Relaxed structures from a DFT study of the ligand transfer F* + AlCl2(CH3) → Cl* + AlFCl(CH3), which hands Cl to a top Sc atom (originally bonded to 5 F) on ScF3(100) at its fivefold site

They can include metastable forms and reference structures, such as a clean host or a free molecule. Learned potentials proposed many of the starting structures, and made any amorphous part.

A slab (AlCCl2F90H3Sc30), relaxed in r2SCAN+rVV10 with the first 35 atoms held:
127
Lattice="12.7155 0 0 0 12.7155 0 0 0 27.5" pbc="T T F"
F 8.837 1.39 6.002
F 1.21 3.934 6.002
F 6.298 6.477 6
F 11.379 9.02 6.001
F 3.749 11.561 6.002
Sc 8.912 1.263 7.825
Sc 1.282 3.806 7.824
Sc 6.368 6.349 7.822
Sc 11.455 8.892 7.823
Sc 3.825 11.435 7.824
F 10.866 0.598 7.906
F 0.639 1.844 7.917
F 3.237 3.141 7.907
F 5.725 4.387 7.915
F 8.323 5.684 7.906
F 10.812 6.931 7.918
F 0.694 8.227 7.902
F 3.183 9.474 7.919
F 5.78 10.771 7.904
F 8.268 12.017 7.918
F 4.487 0.663 8.087
F 6.963 1.904 8.101
F 9.573 3.205 8.089
F 12.049 4.447 8.099
F 1.943 5.748 8.091
F 4.419 6.989 8.096
F 7.029 8.292 8.088
F 9.506 9.533 8.1
F 12.117 10.835 8.087
F 1.877 12.076 8.102
Sc 0.005 0.001 8.293
Sc 5.091 2.544 8.293
Sc 10.177 5.087 8.293
Sc 2.548 7.63 8.292
Sc 7.634 10.173 8.293
F 8.916 1.16 9.989
F 1.291 3.709 9.979
F 6.417 6.265 9.987
F 11.536 8.781 9.976
F 3.925 11.361 9.988
F 12.661 0.14 10.199
F 5.079 2.621 10.21
F 10.14 5.235 10.209
F 2.451 7.721 10.208
F 7.517 10.325 10.205
Sc 1.275 3.802 11.935
Sc 6.358 6.355 11.944
Sc 11.441 8.898 11.928
F 9.503 9.476 11.906
F 1.884 12.025 11.93
Sc 8.918 1.272 11.966
F 9.469 3.225 11.96
F 1.829 5.74 12.013
F 4.42 6.907 12.046
F 6.913 8.291 12.011
F 12.029 10.821 12.01
Sc 3.814 11.428 11.963
F 4.412 0.659 12.121
F 10.842 0.681 12.105
F 6.965 1.841 12.137
F 3.205 3.236 12.055
F 5.812 4.429 12.134
F 12.062 4.382 12.102
F 3.255 9.486 12.114
F 0.705 1.89 12.216
Sc 5.087 2.547 12.246
F 8.282 5.806 12.2
F 10.878 6.981 12.189
Sc 7.634 10.169 12.234
F 8.327 12.052 12.239
Sc 10.171 5.087 12.271
Sc 2.534 7.617 12.271
F 0.639 8.329 12.252
F 5.75 10.863 12.268
Sc 0.012 12.706 12.26
F 9.034 1.433 13.97
F 1.41 3.876 14.022
F 11.239 9.056 14.007
F 3.591 11.439 13.965
F 6.3 6.415 14.058
F 4.935 2.798 14.221
F 10.202 5.061 14.228
F 2.573 7.474 14.224
F 7.82 9.835 14.194
F 0.037 12.591 14.206
F 4.418 0.648 15.732
F 7.011 1.959 15.722
F 5.703 10.749 15.653
F 8.29 12.057 15.671
Sc 8.929 1.276 15.95
Sc 1.333 3.792 15.94
Sc 11.368 8.932 15.92
Sc 3.786 11.424 15.943
F 10.806 0.639 16.047
Sc 6.345 6.36 15.979
F 3.186 9.519 16.041
F 0.711 1.931 16.11
F 0.521 8.262 16.085
Sc 5.139 2.455 16.194
F 9.542 3.167 16.17
F 12.185 4.432 16.208
F 8.215 5.753 16.205
F 10.758 7.066 16.154
Sc 7.572 10.247 16.153
F 1.911 12.029 16.173
F 1.947 5.64 16.289
F 4.485 6.948 16.303
F 12.013 10.753 16.302
F 3.212 3.145 16.447
F 5.753 4.446 16.394
Sc 10.199 5.076 16.363
Sc 2.501 7.634 16.356
F 6.948 8.266 16.398
F 9.489 9.56 16.445
Sc 0 12.707 16.357
F 5.645 1.43 17.925
F 7.074 11.252 17.884
F 12.687 0.122 18.182
F 10.206 5.157 18.192
F 2.422 7.728 18.182
Cl 8.491 1.014 18.377
Cl 4.258 11.619 18.374
Al 6.362 12.69 18.732
C 6.411 12.694 20.659
H 6.625 0.981 21.039
H 7.217 12.048 21.019
H 5.481 12.351 21.114

A slab (AlCCl2F90H3Sc30), relaxed in r2SCAN+rVV10 with the first 35 atoms held:
127
Lattice="12.7155 0 0 0 12.7155 0 0 0 27.5" pbc="T T F"
F 8.837 1.39 6.002
F 1.21 3.934 6.002
F 6.298 6.477 6
F 11.379 9.02 6.001
F 3.749 11.561 6.002
Sc 8.912 1.263 7.825
Sc 1.282 3.806 7.824
Sc 6.368 6.349 7.822
Sc 11.455 8.892 7.823
Sc 3.825 11.435 7.824
F 10.866 0.598 7.906
F 0.639 1.844 7.917
F 3.237 3.141 7.907
F 5.725 4.387 7.915
F 8.323 5.684 7.906
F 10.812 6.931 7.918
F 0.694 8.227 7.902
F 3.183 9.474 7.919
F 5.78 10.771 7.904
F 8.268 12.017 7.918
F 4.487 0.663 8.087
F 6.963 1.904 8.101
F 9.573 3.205 8.089
F 12.049 4.447 8.099
F 1.943 5.748 8.091
F 4.419 6.989 8.096
F 7.029 8.292 8.088
F 9.506 9.533 8.1
F 12.117 10.835 8.087
F 1.877 12.076 8.102
Sc 0.005 0.001 8.293
Sc 5.091 2.544 8.293
Sc 10.177 5.087 8.293
Sc 2.548 7.63 8.292
Sc 7.634 10.173 8.293
F 8.95 1.222 10.011
F 1.342 3.698 9.962
F 6.444 6.234 10.012
F 11.533 8.827 9.97
F 3.87 11.298 9.969
F 12.674 0.106 10.211
F 5.056 2.707 10.202
F 10.009 5.18 10.198
F 2.466 7.767 10.208
F 7.556 10.274 10.207
F 4.399 0.652 11.895
Sc 1.27 3.815 11.912
F 12.042 4.373 11.89
Sc 11.454 8.903 11.924
Sc 3.824 11.437 11.921
Sc 8.905 1.257 11.99
F 1.829 5.751 12.013
Sc 6.36 6.344 11.988
F 4.422 6.923 11.989
F 6.959 8.277 12.024
F 9.524 9.48 12.015
F 1.888 12.016 12.029
F 10.844 0.703 12.144
F 6.972 1.854 12.105
F 3.185 3.262 12.141
F 10.874 6.975 12.053
F 12.03 10.828 12.073
F 8.326 12.048 12.13
F 0.712 1.895 12.199
F 9.486 3.207 12.155
Sc 10.183 5.089 12.207
F 0.654 8.328 12.214
F 3.241 9.52 12.214
F 5.737 10.853 12.195
Sc 0.008 0.003 12.28
Sc 5.073 2.53 12.252
F 5.788 4.418 12.251
F 8.295 5.767 12.29
Sc 2.551 7.625 12.272
Sc 7.633 10.161 12.277
F 8.928 1.205 14.043
F 1.136 3.953 13.99
F 6.257 6.528 14.03
F 11.343 8.89 14.006
F 3.786 11.614 13.988
F 4.852 2.297 14.17
F 10.571 5.185 14.16
F 2.608 7.509 14.227
F 7.695 10.117 14.234
F 0.019 12.642 14.239
F 5.696 4.425 15.777
F 8.34 5.723 15.786
F 6.963 1.895 15.869
F 9.595 3.211 15.855
Sc 1.256 3.826 15.904
Sc 11.45 8.906 15.922
Sc 3.804 11.457 15.903
Sc 8.861 1.299 16.008
Sc 6.379 6.3 15.984
F 0.611 1.966 16.121
Sc 10.213 5.095 16.119
F 0.598 8.251 16.091
F 3.195 9.572 16.113
F 10.753 0.664 16.207
F 3.091 3.18 16.191
F 7.021 8.181 16.225
F 5.668 10.8 16.15
F 1.934 12.051 16.235
F 8.258 12.125 16.238
Sc 5.069 2.534 16.267
F 1.878 5.671 16.259
F 4.51 6.933 16.309
F 9.593 9.498 16.263
F 12.068 10.747 16.269
Sc 12.693 0.011 16.384
F 4.414 0.569 16.353
F 12.118 4.449 16.418
F 10.843 7.018 16.35
Sc 2.572 7.621 16.366
Sc 7.622 10.153 16.387
F 5.244 2.715 18.087
F 9.739 4.876 18.097
F 0.002 0.114 18.212
F 2.436 7.731 18.189
F 7.593 10.135 18.217
Cl 8.481 2.11 18.524
Cl 6.779 5.503 18.481
Al 8.474 4.238 19.135
C 8.824 4.446 21.009
H 9.731 3.914 21.304
H 8.947 5.501 21.267
H 8.003 4.055 21.615

A slab (AlCCl2F90H3Sc30), relaxed in r2SCAN+rVV10 with the first 35 atoms held:
127
Lattice="12.7155 0 0 0 12.7155 0 0 0 27.5" pbc="T T F"
F 8.837 1.39 6.002
F 1.21 3.934 6.002
F 6.298 6.477 6
F 11.379 9.02 6.001
F 3.749 11.561 6.002
Sc 8.912 1.263 7.825
Sc 1.282 3.806 7.824
Sc 6.368 6.349 7.822
Sc 11.455 8.892 7.823
Sc 3.825 11.435 7.824
F 10.866 0.598 7.906
F 0.639 1.844 7.917
F 3.237 3.141 7.907
F 5.725 4.387 7.915
F 8.323 5.684 7.906
F 10.812 6.931 7.918
F 0.694 8.227 7.902
F 3.183 9.474 7.919
F 5.78 10.771 7.904
F 8.268 12.017 7.918
F 4.487 0.663 8.087
F 6.963 1.904 8.101
F 9.573 3.205 8.089
F 12.049 4.447 8.099
F 1.943 5.748 8.091
F 4.419 6.989 8.096
F 7.029 8.292 8.088
F 9.506 9.533 8.1
F 12.117 10.835 8.087
F 1.877 12.076 8.102
Sc 0.005 0.001 8.293
Sc 5.091 2.544 8.293
Sc 10.177 5.087 8.293
Sc 2.548 7.63 8.292
Sc 7.634 10.173 8.293
F 8.993 1.209 10.011
F 1.287 3.714 10.014
F 6.385 6.262 9.971
F 11.519 8.8 9.963
F 3.916 11.314 9.968
F 12.616 0.159 10.202
F 5.038 2.674 10.206
F 10.148 5.133 10.204
F 2.492 7.764 10.211
F 7.542 10.269 10.209
Sc 6.352 6.35 11.926
Sc 11.446 8.902 11.914
Sc 3.82 11.437 11.92
F 1.891 12.021 11.897
F 4.414 0.65 12.003
Sc 8.912 1.259 11.989
F 6.98 1.863 12.005
Sc 1.284 3.809 11.993
F 1.838 5.756 11.996
F 6.929 8.282 12.046
F 9.507 9.456 12.009
F 12.005 10.829 11.979
F 8.28 5.775 12.056
F 4.427 6.934 12.064
F 10.894 6.969 12.066
F 8.337 12.045 12.131
F 0.699 1.885 12.245
F 3.206 3.227 12.152
F 9.498 3.206 12.155
F 5.781 4.436 12.199
F 12.049 4.388 12.157
Sc 10.17 5.098 12.221
F 0.65 8.343 12.206
F 3.242 9.519 12.202
F 5.735 10.858 12.225
F 10.839 0.692 12.258
Sc 5.096 2.533 12.274
Sc 2.537 7.627 12.276
Sc 7.63 10.167 12.275
Sc 0.016 12.704 12.251
F 8.746 1.273 14.032
F 1.353 3.956 14.044
F 6.42 6.415 14.008
F 11.339 8.914 13.999
F 3.697 11.588 13.985
F 5.105 2.443 14.232
F 10.02 5.399 14.184
F 2.579 7.514 14.231
F 7.706 10.111 14.233
F 0.194 12.382 14.165
F 10.827 0.607 15.777
F 0.646 1.876 15.796
F 9.527 3.249 15.846
F 12.038 4.509 15.865
Sc 6.352 6.364 15.925
Sc 11.432 8.905 15.918
Sc 3.8 11.44 15.899
Sc 8.951 1.291 15.991
Sc 1.237 3.777 16.003
F 5.76 4.484 16.112
F 0.57 8.233 16.114
F 3.197 9.552 16.094
F 5.676 10.808 16.114
F 7.065 1.909 16.249
F 3.123 3.159 16.21
Sc 10.154 5.123 16.151
F 6.992 8.215 16.217
F 8.318 12.124 16.223
F 4.452 0.565 16.287
F 1.865 5.658 16.307
F 4.501 6.954 16.267
F 9.577 9.496 16.271
F 12.069 10.724 16.283
F 1.963 12.03 16.336
Sc 0.006 12.704 16.256
Sc 5.098 2.527 16.382
F 8.229 5.747 16.388
F 10.803 7.036 16.385
Sc 2.528 7.601 16.369
Sc 7.629 10.193 16.377
F 12.569 0.216 18.074
F 10.388 4.63 18.126
F 5.13 2.66 18.208
F 2.485 7.763 18.193
F 7.551 10.169 18.207
Cl 9.742 1.656 18.489
Cl 0.429 3.356 18.509
Al 11.022 3.343 19.141
C 10.824 3.648 21.024
H 9.768 3.719 21.295
H 11.319 4.568 21.341
H 11.255 2.829 21.604

A slab (ClF89Sc30), relaxed in r2SCAN+rVV10 with the first 35 atoms held:
120
Lattice="12.7155 0 0 0 12.7155 0 0 0 27.5" pbc="T T F"
F 8.837 1.39 6.002
F 1.21 3.934 6.002
F 6.298 6.477 6
F 11.379 9.02 6.001
F 3.749 11.561 6.002
Sc 8.912 1.263 7.825
Sc 1.282 3.806 7.824
Sc 6.368 6.349 7.822
Sc 11.455 8.892 7.823
Sc 3.825 11.435 7.824
F 10.866 0.598 7.906
F 0.639 1.844 7.917
F 3.237 3.141 7.907
F 5.725 4.387 7.915
F 8.323 5.684 7.906
F 10.812 6.931 7.918
F 0.694 8.227 7.902
F 3.183 9.474 7.919
F 5.78 10.771 7.904
F 8.268 12.017 7.918
F 4.487 0.663 8.087
F 6.963 1.904 8.101
F 9.573 3.205 8.089
F 12.049 4.447 8.099
F 1.943 5.748 8.091
F 4.419 6.989 8.096
F 7.029 8.292 8.088
F 9.506 9.533 8.1
F 12.117 10.835 8.087
F 1.877 12.076 8.102
Sc 0.005 0.001 8.293
Sc 5.091 2.544 8.293
Sc 10.177 5.087 8.293
Sc 2.548 7.63 8.292
Sc 7.634 10.173 8.293
F 8.955 1.143 9.992
F 1.327 3.702 9.975
F 6.413 6.201 9.974
F 11.518 8.772 9.977
F 3.902 11.323 9.979
F 12.655 0.121 10.208
F 5.04 2.7 10.207
F 10.112 5.254 10.206
F 2.472 7.764 10.209
F 7.548 10.364 10.196
F 6.986 8.281 11.834
F 9.534 3.192 11.914
Sc 1.275 3.804 11.93
Sc 6.37 6.363 11.926
Sc 11.452 8.88 11.93
Sc 3.826 11.444 11.932
F 4.447 0.648 11.997
Sc 8.91 1.266 11.969
F 6.981 1.884 12.034
F 12.075 4.434 12.017
F 1.899 5.729 12.016
F 4.447 6.975 12.006
F 9.531 9.52 11.983
F 12.082 10.795 12.009
F 1.91 12.059 11.993
F 10.818 0.624 12.198
F 0.657 1.897 12.199
F 3.182 3.195 12.159
F 5.749 4.466 12.25
F 8.267 5.742 12.215
F 10.829 6.98 12.211
F 0.64 8.27 12.223
F 3.206 9.537 12.2
Sc 7.634 10.159 12.219
F 5.732 10.821 12.231
F 8.286 12.059 12.209
Sc 5.094 2.55 12.266
Sc 10.171 5.065 12.268
Sc 2.553 7.624 12.271
Sc 0.007 12.698 12.269
F 8.92 1.543 13.99
F 1.231 3.919 14
F 6.348 6.655 14
F 11.335 8.997 14.001
F 3.771 11.586 14.007
F 5.05 2.468 14.217
F 10.2 4.915 14.224
F 2.634 7.53 14.228
F 7.583 9.685 14.154
F 0.099 12.549 14.217
F 8.226 11.982 15.038
Sc 8.827 1.061 15.909
Sc 1.262 3.792 15.918
Sc 6.399 6.479 15.915
Sc 11.424 8.824 15.91
Sc 3.813 11.483 15.923
F 10.739 0.49 16.012
F 6.985 1.801 16.111
F 0.645 1.904 16.095
F 5.762 4.582 16.051
F 8.232 5.763 16.12
F 10.801 6.956 16.14
F 0.59 8.222 16.073
F 3.236 9.586 16.137
Sc 7.697 10.329 16.071
F 5.73 10.837 16.144
F 3.131 3.18 16.185
F 4.43 0.61 16.311
Sc 5.116 2.599 16.346
F 9.482 2.966 16.299
F 12.114 4.375 16.282
F 1.906 5.656 16.26
F 4.535 7.036 16.305
F 9.548 9.512 16.25
F 12.07 10.67 16.293
F 1.953 12.027 16.284
Sc 10.126 4.936 16.366
Sc 2.552 7.625 16.364
F 7.025 8.359 16.435
Sc 12.685 12.661 16.353
Cl 8.255 12.032 17.831
F 12.629 0.088 18.175
F 5.17 2.748 18.167
F 10.071 5.103 18.185
F 2.459 7.747 18.187

A slab (AlCCl2F90H3Sc30), relaxed in r2SCAN+rVV10 with the first 35 atoms held:
127
Lattice="12.7155 0 0 0 12.7155 0 0 0 27.5" pbc="T T F"
F 8.837 1.39 6.002
F 1.21 3.934 6.002
F 6.298 6.477 6
F 11.379 9.02 6.001
F 3.749 11.561 6.002
Sc 8.912 1.263 7.825
Sc 1.282 3.806 7.824
Sc 6.368 6.349 7.822
Sc 11.455 8.892 7.823
Sc 3.825 11.435 7.824
F 10.866 0.598 7.906
F 0.639 1.844 7.917
F 3.237 3.141 7.907
F 5.725 4.387 7.915
F 8.323 5.684 7.906
F 10.812 6.931 7.918
F 0.694 8.227 7.902
F 3.183 9.474 7.919
F 5.78 10.771 7.904
F 8.268 12.017 7.918
F 4.487 0.663 8.087
F 6.963 1.904 8.101
F 9.573 3.205 8.089
F 12.049 4.447 8.099
F 1.943 5.748 8.091
F 4.419 6.989 8.096
F 7.029 8.292 8.088
F 9.506 9.533 8.1
F 12.117 10.835 8.087
F 1.877 12.076 8.102
Sc 0.005 0.001 8.293
Sc 5.091 2.544 8.293
Sc 10.177 5.087 8.293
Sc 2.548 7.63 8.292
Sc 7.634 10.173 8.293
F 8.94 1.223 9.999
F 1.333 3.714 9.98
F 6.439 6.212 9.992
F 11.535 8.837 9.976
F 3.876 11.302 9.977
F 12.691 0.091 10.211
F 5.069 2.722 10.204
F 10.044 5.156 10.206
F 2.445 7.777 10.207
F 7.548 10.29 10.202
F 4.409 0.662 11.882
Sc 1.269 3.816 11.935
F 4.408 6.922 11.928
Sc 11.454 8.895 11.931
Sc 3.829 11.443 11.929
Sc 8.911 1.254 11.982
F 12.048 4.37 11.954
F 1.826 5.752 12.049
Sc 6.355 6.353 11.965
F 10.87 6.971 12.037
F 6.962 8.283 11.953
F 9.527 9.485 12.015
F 1.896 12.016 12.03
F 10.853 0.699 12.111
F 6.966 1.86 12.124
F 3.194 3.264 12.127
F 12.033 10.822 12.104
F 8.317 12.043 12.103
F 0.72 1.892 12.198
Sc 5.076 2.538 12.23
F 9.48 3.206 12.152
Sc 10.177 5.089 12.234
F 0.656 8.33 12.216
F 3.247 9.53 12.235
F 5.736 10.854 12.216
Sc 0.012 -0.001 12.278
F 5.783 4.42 12.271
F 8.285 5.766 12.273
Sc 2.553 7.631 12.267
Sc 7.635 10.158 12.262
F 8.951 1.153 13.996
F 1.213 3.903 14.043
F 6.194 6.626 13.965
F 11.328 8.831 14.018
F 3.801 11.696 14.005
F 4.767 2.268 14.177
F 10.569 5.205 14.182
F 2.61 7.535 14.224
F 7.693 10.068 14.223
F 0.065 12.65 14.236
F 5.631 4.445 15.543
F 8.315 5.759 15.545
F 6.954 1.887 15.709
F 9.592 3.17 15.704
Sc 6.37 6.333 15.919
Sc 11.429 8.853 15.934
Sc 3.838 11.514 15.917
Sc 8.888 1.26 15.983
Sc 1.248 3.832 15.964
F 10.786 0.633 16.145
Sc 5.127 2.592 16.134
Sc 10.104 5.051 16.139
F 0.586 8.221 16.098
F 3.213 9.63 16.109
F 5.698 10.849 16.069
F 8.275 12.075 16.102
F 0.657 1.957 16.186
F 7.008 8.208 16.193
F 12.081 10.705 16.223
F 1.979 12.106 16.244
F 3.151 3.211 16.349
F 1.879 5.68 16.281
F 4.492 6.946 16.273
F 9.577 9.483 16.252
Sc 7.627 10.154 16.346
F 12.076 4.428 16.422
F 10.792 6.975 16.412
Sc 2.576 7.654 16.356
Sc 12.702 12.695 16.373
F 4.475 0.659 16.455
F 6.773 5.531 17.739
F 6.027 3.183 17.861
F 9.085 4.681 17.86
F 0.012 0.013 18.202
F 2.457 7.769 18.179
Cl 8.558 1.899 18.367
Al 7.491 4.064 18.539
Cl 7.511 10.237 18.657
C 7.347 4.343 20.437
H 6.358 4.727 20.699
H 8.074 5.082 20.782
H 7.511 3.431 21.013

A slab (AlCCl2F90H3Sc30), relaxed in r2SCAN+rVV10 with the first 35 atoms held:
127
Lattice="12.7155 0 0 0 12.7155 0 0 0 27.5" pbc="T T F"
F 8.837 1.39 6.002
F 1.21 3.934 6.002
F 6.298 6.477 6
F 11.379 9.02 6.001
F 3.749 11.561 6.002
Sc 8.912 1.263 7.825
Sc 1.282 3.806 7.824
Sc 6.368 6.349 7.822
Sc 11.455 8.892 7.823
Sc 3.825 11.435 7.824
F 10.866 0.598 7.906
F 0.639 1.844 7.917
F 3.237 3.141 7.907
F 5.725 4.387 7.915
F 8.323 5.684 7.906
F 10.812 6.931 7.918
F 0.694 8.227 7.902
F 3.183 9.474 7.919
F 5.78 10.771 7.904
F 8.268 12.017 7.918
F 4.487 0.663 8.087
F 6.963 1.904 8.101
F 9.573 3.205 8.089
F 12.049 4.447 8.099
F 1.943 5.748 8.091
F 4.419 6.989 8.096
F 7.029 8.292 8.088
F 9.506 9.533 8.1
F 12.117 10.835 8.087
F 1.877 12.076 8.102
Sc 0.005 0.001 8.293
Sc 5.091 2.544 8.293
Sc 10.177 5.087 8.293
Sc 2.548 7.63 8.292
Sc 7.634 10.173 8.293
F 8.936 1.135 9.995
F 1.283 3.779 10.007
F 6.386 6.213 9.964
F 11.516 8.773 10.014
F 3.914 11.384 9.977
F 12.645 0.072 10.207
F 5.088 2.67 10.21
F 10.205 5.277 10.197
F 2.435 7.699 10.207
F 7.544 10.368 10.196
F 9.497 3.208 11.839
Sc 6.36 6.371 11.914
F 6.907 8.309 11.854
Sc 3.825 11.454 11.931
Sc 8.907 1.27 11.968
Sc 1.275 3.807 11.987
F 8.286 5.817 12.047
F 4.427 6.914 11.99
Sc 11.446 8.884 11.988
F 3.245 9.533 12.04
F 9.503 9.474 11.975
F 1.899 12.031 12.029
F 4.404 0.669 12.064
F 0.681 1.878 12.095
F 6.969 1.851 12.087
F 3.214 3.261 12.069
F 12.043 10.811 12.056
F 10.822 0.666 12.189
F 12.047 4.401 12.18
Sc 10.152 5.071 12.208
F 1.842 5.754 12.168
Sc 7.63 10.165 12.216
F 5.747 10.88 12.234
F 8.322 12.054 12.22
Sc 5.089 2.563 12.273
F 5.81 4.457 12.257
F 10.864 6.954 12.27
Sc 2.555 7.641 12.257
F 0.653 8.312 12.269
Sc 0.003 12.707 12.274
F 8.956 1.584 14.001
F 1.344 3.665 14.025
F 6.453 6.604 14.015
F 11.281 9.015 14.038
F 3.754 11.457 14.023
F 9.743 4.85 14.147
F 4.986 2.517 14.229
F 2.896 7.798 14.176
F 7.583 9.697 14.156
F 0.081 12.657 14.23
F 8.249 11.995 15.037
F 11.957 4.35 15.653
F 1.993 5.73 15.692
F 10.734 6.869 15.822
F 0.665 8.242 15.759
Sc 8.802 1.066 15.904
Sc 6.41 6.477 15.935
Sc 3.812 11.467 15.941
Sc 1.224 3.876 15.979
Sc 11.468 8.794 15.982
F 10.722 0.549 16.068
F 6.967 1.826 16.066
F 5.77 4.588 16.056
Sc 10.099 4.929 16.103
Sc 7.725 10.324 16.065
F 5.744 10.83 16.136
F 0.595 1.974 16.248
Sc 2.559 7.615 16.237
F 12.083 10.682 16.241
F 4.424 0.606 16.301
Sc 5.07 2.61 16.348
F 3.102 3.238 16.3
F 4.571 7.061 16.337
F 9.557 9.499 16.267
F 1.954 12.059 16.257
F 9.444 3.027 16.367
F 8.236 5.749 16.403
F 7.05 8.351 16.435
F 3.235 9.599 16.365
Sc 12.682 12.696 16.365
F 0.66 4.844 17.789
Cl 8.229 12.058 17.83
F 10.804 5.148 18.029
F 2.185 7.278 18.024
F 12.623 0.009 18.195
F 5.25 2.734 18.167
Cl 11.89 7.935 18.435
Al 12.279 5.764 18.782
C 12.514 5.4 20.648
H 12.421 4.333 20.863
H 0.792 5.713 20.976
H 11.786 5.931 21.264

A slab (ClF89Sc30), relaxed in r2SCAN+rVV10 with the first 35 atoms held:
120
Lattice="12.7155 0 0 0 12.7155 0 0 0 27.5" pbc="T T F"
F 8.837 1.39 6.002
F 1.21 3.934 6.002
F 6.298 6.477 6
F 11.379 9.02 6.001
F 3.749 11.561 6.002
Sc 8.912 1.263 7.825
Sc 1.282 3.806 7.824
Sc 6.368 6.349 7.822
Sc 11.455 8.892 7.823
Sc 3.825 11.435 7.824
F 10.866 0.598 7.906
F 0.639 1.844 7.917
F 3.237 3.141 7.907
F 5.725 4.387 7.915
F 8.323 5.684 7.906
F 10.812 6.931 7.918
F 0.694 8.227 7.902
F 3.183 9.474 7.919
F 5.78 10.771 7.904
F 8.268 12.017 7.918
F 4.487 0.663 8.087
F 6.963 1.904 8.101
F 9.573 3.205 8.089
F 12.049 4.447 8.099
F 1.943 5.748 8.091
F 4.419 6.989 8.096
F 7.029 8.292 8.088
F 9.506 9.533 8.1
F 12.117 10.835 8.087
F 1.877 12.076 8.102
Sc 0.005 0.001 8.293
Sc 5.091 2.544 8.293
Sc 10.177 5.087 8.293
Sc 2.548 7.63 8.292
Sc 7.634 10.173 8.293
F 8.973 1.143 9.983
F 1.357 3.701 9.985
F 6.423 6.25 9.978
F 11.508 8.792 9.977
F 3.877 11.29 9.977
F 12.635 0.131 10.211
F 4.991 2.701 10.196
F 10.118 5.198 10.209
F 2.485 7.78 10.207
F 7.565 10.35 10.205
F 4.445 0.655 11.835
Sc 8.909 1.249 11.938
Sc 1.287 3.817 11.939
F 6.993 8.282 11.899
Sc 11.45 8.89 11.934
Sc 3.829 11.456 11.929
F 6.991 1.894 11.993
F 9.542 3.163 12.023
F 12.086 4.43 12.013
F 1.903 5.737 12.018
Sc 6.369 6.355 11.953
F 4.439 6.973 12.016
F 9.533 9.523 12.009
F 12.073 10.814 12.03
F 1.903 12.064 11.998
F 5.751 4.43 12.107
F 10.812 0.641 12.232
F 0.666 1.908 12.197
Sc 5.095 2.534 12.222
F 3.195 3.2 12.243
F 8.276 5.713 12.194
F 10.831 6.982 12.19
F 0.641 8.282 12.178
F 3.207 9.557 12.237
F 5.726 10.831 12.227
F 8.288 12.062 12.22
Sc 10.179 5.07 12.271
Sc 2.556 7.641 12.267
Sc 7.628 10.15 12.26
Sc 0.012 12.711 12.273
F 8.778 1.355 14.011
F 1.243 3.938 14.018
F 6.366 6.623 13.976
F 11.386 8.988 14.006
F 3.782 11.749 14.001
F 5.035 2.005 14.149
F 10.255 4.936 14.222
F 2.554 7.572 14.221
F 7.661 9.956 14.22
F 0.089 12.622 14.231
F 5.639 4.331 14.797
Sc 8.866 1.159 15.918
Sc 1.273 3.857 15.934
Sc 6.239 6.033 15.865
Sc 11.422 8.865 15.923
Sc 3.871 11.597 15.918
Sc 5.183 2.778 16.014
F 8.154 5.491 16.037
F 5.7 10.832 16.02
F 10.748 0.563 16.084
F 0.707 1.955 16.148
F 10.799 6.979 16.127
F 3.237 9.683 16.08
F 8.23 12.004 16.105
F 3.214 3.262 16.193
F 4.426 6.808 16.161
F 6.92 7.992 16.243
F 0.587 8.267 16.164
F 7.013 1.933 16.279
F 9.544 3.006 16.278
F 12.121 4.388 16.282
F 1.861 5.713 16.296
Sc 2.579 7.7 16.348
F 9.541 9.443 16.257
Sc 7.549 9.954 16.325
F 12.065 10.731 16.265
F 1.994 12.124 16.301
F 4.499 0.758 16.424
Sc 10.13 5.005 16.356
Sc 0.009 12.704 16.365
F 5.724 4.384 17.152
F 12.635 0.114 18.187
F 10.069 5.125 18.179
F 2.608 7.825 18.171
Cl 7.411 10.173 18.625
